Task: estimate the ωB97X-D3(BJ) result for the reactant-side complex (gas-phase ligand exchange, RhF6 + SiH2Cl2 → RhClF5 + SiH2ClF) (S = 3/2).
Answer: r(Rh–F) of the scissile bond 2.13 Å, rhodium-fluorine bond order from Mayer analysis for the bond that the reaction breaks 0.25, r(Si–Cl) of the scissile bond 2.06 Å, silicon-chlorine bond order from Mayer analysis for the bond that the reaction breaks 1.07, Rh–Cl distance (bond formed in the reaction) 4.01 Å and Rh-Cl MBO (bond formed on reaction) 0.00

Task: estimate the TASK result for O-site C near the a-Al2O3/a-InGaZnO4 interface (distance from interface 2 into the amorphous InGaZnO4: 6.3 Å) (remark: one site in one model; shallow levels aren't counted; includes a wider rearrangement of the stack).
Answer: lowest-formation-energy charge state across the whole amorphous InGaZnO4 band gap 4 e

Task: estimate the ωB97M(2) with measured sublimation enthalpies result for the reaction Rh(CH2CHCHCH2)Cp(g) + 2 HCHO(g) → Rh(s) + 9/2 C2H2(g) + 2 CO(g) + 3 H2(g) (remark: the same calculation in ωB97M-V missed its lab check).
Answer: heat of reaction at 298 K (ΔH) 8.59 eV

Task: estimate the r2SCAN meta-GGA result for the Mo_{i} defect in t-hafnium oxide (remark: this charge state isn't settled).
Answer: Bader charge on Mo for defect charge state q = 0 0.86 e

Q: What does B2GP-PLYP-D3(BJ)//ωB97X-D3(BJ) give for the gas-phase dissociative ionization e⁻ + EtCOMe → CH3CHC(O)CH3 + H⁺ + 2 e⁻ (parent molecule: 2-butanone) (remark: this method's mean absolute error is over its lab check's limit)?
A: The minimum energy thermochemically required for the reaction at 0 K is 17.36 eV.

Q: What does r2SCAN on r2SCAN+rVV10 geometries give for a surface Ir atom (bonded to H and 9 Ir; level with the adsorbate-free surface's top heavy atom; one of 2 alike) beside reacted SiH3(NMe2) (split into C2H6NSi (on Ir) and 3 × H (on Ir)) on Ir(111) (clean surface) (at a coverage of 0.98/nm²) (remark: other products may be lower)?
A: The ground-state q_Bader(Ir) is -0.04 e and the Bader atomic charge q(Ir) in the core-hole final state, hole charge counted is -0.19 e.

Q: What does ωB97M(2)//PBE0-D3(BJ) give for the gas-phase reaction COF2 → COF + F?
A: The BDE at 298 K is 504.8 kJ mol⁻¹.

Task: estimate the a mean-field microkinetic model on optB88-vdW//rev-vdW-DF2 (worse than guessing on published processes) result for the thermal ALD process for CoSi with Co2(CO)8 as the first precursor and SiH4 as the second reactant on Co- and Si-co-terminated CoSi(100) (doses: 10 Pa for 2 s then 100 Pa for 10 s, with 5 s purges) (remark: this model missed its lab check; growth from the precursor alone may be false; the model has no sink for the precursor's carbon, so any that stays limits growth; unlimited, CVD-like growth from an endless supply of gas, off the film's composition, with solid C favoured).
Answer: net Co deposition per ALD cycle at 200 °C 7.1 atoms/nm², net Si deposition per ALD cycle at 200 °C 14 atoms/nm², net Co deposition per ALD cycle at 300 °C 4800 atoms/nm², net Si deposition per ALD cycle at 300 °C 9600 atoms/nm², net Co deposition per ALD cycle at 400 °C 160000 atoms/nm² and net Si deposition per ALD cycle at 400 °C 310000 atoms/nm²

Task: estimate the HSE06-D3(BJ)//r2SCAN+rVV10 with a CCSD(T) cluster correction result for the reaction SiH3(g) + Cl* → SiH3Cl(g) (abstraction by a radical) at a surface Ge atom on (2×1) phase of Cl-covered Ge(001) (lateral cell area of 2.56 nm²) (remark: not checked against measurements).
Answer: energy change on going from the separated reactants to the separated products -1.10 eV, reaction energy from separated reactants to adsorbed products, before desorption -1.42 eV and desorption energy E_des (gaseous product) 0.32 eV

Task: estimate the HSE06 hybrid DFT result for the W_{Zr} defect in HZO (P21, no. 4) (chemically ordered alloy) (remark: a charge may not be stable; the carriers may be the host's own; a further charge may be stable).
Answer: lowest stable net charge -4 e

Q: What does LC-ωPBE-D3(BJ)/SMD//B3LYP-D4 give for the process CH3C(O)OOH + SiH(GeH3)2(SiH3) → CH3COOH + SiH(GeH3)2(OSiH3) in the aqueous phase (1 molar in pure water, molecules treated as undissociated, explicit solvent omitted) (remark: checked against only a few measurements)?
A: The ΔG of reaction (25 °C) is -474.6 kJ mol⁻¹.

Q: What does ωB97X-D3(BJ) give for gaseous SI (name: sulfur monoiodide)?
A: The ZPE is 0.027 eV and the harmonic frequency ωe is 430 cm^-1.

Task: estimate the scalar-relativistic CCSD(T) result for an isolated neutral Na–Xe atom pair (energy: CM frame, scattering: classical, potential: repulsive part, state: lowest found) (remark: not checked against measurements).
Answer: momentum-transfer cross section at 100 eV 3.91 Å², momentum-transfer cross section at 300 eV 2.27 Å² and momentum-transfer cross section at 1000 eV 1.13 Å²

Q: What does HSE06 hybrid DFT give for F_i in amorphous InGaZnO4 (fluoride site at q = -1, F–Zn bond lengths 1.99, 2.08 and 2.44 Å, EF at the CBM, referenced to ½F2) (remark: a learned potential made the glass; not checked against measurements; one site in one model)?
A: The defect formation energy, q = -1 is -2.94 eV.

Q: What does ωB97M-V//ωB97X-D3(BJ) give for formation of the Mo(PF3)4⁻ product ion from gas-phase Mo(PF3)5⁻ by PF3 loss (remark: not checked against measurements)?
A: The dissociation energy (T = 0 K) is 2.02 eV.

Task: estimate the r2SCAN+rVV10 result for CN-for-Se substitution in a suspended 2H-WSe2 monolayer.
Answer: most stable charge state for EF at midgap 0.00 e

Q: What does r2SCAN-D4//ωB97X-D3(BJ) give for gaseous Ni(EtCp)⁺ (triplet, cation of: (ethylcyclopentadienyl)nickel) (remark: the singlet is spin-contaminated, so the true gap is probably about twice this; a ground state's spin is unsure)?
A: The electronic energy of the singlet state with respect to the triplet state is 0.30 eV.

Task: estimate the transition-state theory on optB88-vdW//r2SCAN+rVV10 result for the reaction Hf(OtBu)4 → Hf(OtBu)3* + OtBu* (Hf(OtBu)4 = tetrakis(tert-butoxo)hafnium) at a full inhibitor layer of bis(dimethylamino)dimethylsilane (bound by SiMe2(NMe2)2 → SiC6H17N2* + ½ H2; 1.9 per nm²), less one molecule per cell, on bare Ru(0001) slab (1.57 nm² supercell, gas pressure 10 Pa) (remark: not checked against measurements; with estimated vibrations).
Answer: log k (base 10, k in s⁻¹) for the surface reaction from the adsorbed state at 250 °C -16.6

Task: estimate the PBE0-D3(BJ)//ωB97X-D3(BJ) result for I atom loss from gaseous AsOI to form AsO (remark: not checked against measurements).
Answer: BDE at 0 K 2.29 eV

Q: What does LC-ωPBE-D3(BJ)/SMD//B3LYP-D4 with no outer waters give for the aqueous equilibrium [MoO3(H3SiO4)]⁻ + H4SiO4 ⇌ [MoO2(H3SiO4)2(OH)]⁻ (ligand, in any protonation state: silicate) (remark: not checked against measurements, and ωB97M-V/SMD's mean absolute error on binding constants is 8.1 log units)?
A: The logarithm of the equilibrium constant (log_10 K) at 25 °C is -5.9.

Q: What does r2SCAN meta-GGA give for Fe hopping between interstitial positions in nickel monosilicide (Pnma, no. 62) (lattice parameters b < a < c) (remark: not checked against measurements)?
A: The Em along [010] is 2.35 eV, the migration energy in the (100) plane is 2.59 eV, the migration energy for three-dimensional diffusion is 2.76 eV, the highest saddle-point energy along the Fe diffusion path relative to bulk Fe is 3.64 eV, the energy of the true interstitial relative to the lowest-energy configuration, in which it occupies a host site is 0.82 eV and the migration barrier for purely interstitial diffusion, without occupying a host lattice site is 1.94 eV.

Task: estimate the HSE06//r2SCAN+rVV10 result for Si(100)-(2×1), with one H on each dimer atom, after replacing 1.7 H per nm² by F (1.18 nm² cell) (remark: r2SCAN+rVV10 missed its lab check on level shifts).
Answer: valence band edge of the top half of the slab, referenced to the vacuum level -5.85 eV and lowest unoccupied state in the upper half of the slab, referenced to the vacuum level -4.03 eV

Q: What does DFT (PBEsol) give for the hcp Ru(0001) / 7.2 C atoms per nm² / CsCl-type RuAl(110) junction (bottom-up layer order, 15:8 surface-cell ratio, up to 2% applied strain, close-packed rows parallel) (remark: the same calculation in r2SCAN missed its lab check; an idealized interface)?
A: The work of separation along the weakest cleavage plane is 4.21 J m-2.

Task: estimate the r2SCAN meta-GGA result for the V_{O} defect in α-quartz germanium dioxide (defect charge of +2) (remark: such values missed their lab check).
Answer: initial-state O 1s core-level binding energy shift relative to the pristine crystal for an atom 2.2 Å from the defect center 1.53 eV, initial-state O 1s core-level binding energy shift relative to the pristine crystal for an atom 2.6 Å from the defect center 1.27 eV, initial-state Ge 2p core-level binding energy shift relative to the pristine crystal for an atom 2.7 Å from the defect center 1.88 eV, initial-state O 1s core-level binding energy shift relative to the pristine crystal for an atom 2.8 Å from the defect center 1.36 eV, initial-state Ge 2p core-level binding energy shift relative to the pristine crystal for an atom 2.8 Å from the defect center 1.67 eV and O 1s binding energy shift from the defect-free crystal in the initial-state approximation, for one atom 3.1 Å from the defect centre (lower value of 2 site types at this distance) 1.19 eV